Crystal & Case & Method & Remark & Result \\
\hline
aqueous cleavage of the Si-C bond of Si(OH)3-CH2SiH3 (a cluster model of SiC or SiCO) by water (helped by NH3) & plus 3 explicit H2O, etchant conc. 1 M, proceeding associatively & LC-ωPBE-D3(BJ)/SMD//B3LYP-D4 & this method missed its lab check & Gibbs free energy of association of the separated reactants into the reactant complex at 25 °C 14.7 kJ/mol; relative Gibbs energy of TS1 (Si-O bond forming and H transfer, 25 °C, separated reactants taken as zero) 65.4 kJ/mol; ΔG(INT) vs. separated reactants (adduct, 25 °C) 62.1 kJ/mol; ΔG‡(TS2) with respect to the separated reactants for Si–C scission with H transfer at 25 °C 147.2 kJ/mol; G$_{rel}$ of the product complex (25 °C, reference: infinitely separated reactants) -63.1 kJ/mol \\
aqueous SiH(OH)$_2$-GeH$_3$ + F⁻ reaction (Si–Ge cleavage, SiGe cluster model) & plus 3 explicit H2O, etchant conc. 1 M, proceeding associatively & ωB97M-V/C-PCM//B3LYP-D4 & this method missed its lab check & Gibbs free energy of association of the separated reactants into the reactant complex at 25 °C 9.3 kJ/mol; G(TS1) − G(separated reactants) for Si–F formation at 25 °C 34.2 kJ/mol; free-energy difference at 25 °C (first intermediate, an adduct, minus separated reactants) 21.5 kJ/mol; Gibbs free energy change at 25 °C from the separated reactants to the second intermediate, with the bond broken and a new group bonded to the central atom -14.8 kJ/mol; ΔG‡ for H transfer via TS3 measured from the separated reactants at 25 °C -0.4 kJ/mol; G$_{rel}$ of the product complex (25 °C, reference: infinitely separated reactants) -71.8 kJ/mol \\
reaction of OH⁻ with GeH(GeH$_3$)$_2$-H (a germanium cluster model) in water that breaks the Ge–H bond & plus 2 explicit H2O, etchant conc. 1 M, proceeding associatively & LC-ωPBE-D3(BJ)/SMD//B3LYP-D4 & this method missed its lab check & Gibbs free energy of association of the separated reactants into the reactant complex at 25 °C 28.9 kJ/mol; G(TS1) − G(separated reactants) for Ge–O formation at 25 °C 97.3 kJ/mol; free-energy difference at 25 °C (first intermediate, an adduct, minus separated reactants) 95.0 kJ/mol; Gibbs free energy change at 25 °C from the separated reactants to the second intermediate, with the bond broken and a new group bonded to the central atom 115.9 kJ/mol; ΔG‡ for H transfer via TS3 measured from the separated reactants at 25 °C 116.2 kJ/mol; G$_{rel}$ of the product complex (25 °C, reference: infinitely separated reactants) 23.3 kJ/mol \\
hydrolysis of the Ga–P bond in the GaP cluster model GaCl$_2$(H$_2$O)-PH$_2$ by H2O in aqueous solution & model with 3 extra explicit waters, bond hydrolysis in pure water & PBE0-D3(BJ)/SMD//B3LYP-D4 & this method missed its lab check; includes the metal's uptake of water; the metal may hold too few waters & Gibbs free energy of association of the separated reactants into the reactant complex at 25 °C -12.0 kJ/mol; Gibbs free energy of the first transition state (H transfer) relative to the separated reactants at 25 °C 38.9 kJ/mol; ΔG(separated reactants → intermediate) at 25 °C (bond intact, no new groups on the metal other than aqua ligands) 17.1 kJ/mol; G$_{rel}$ of the product complex (25 °C, reference: infinitely separated reactants) -5.8 kJ/mol \\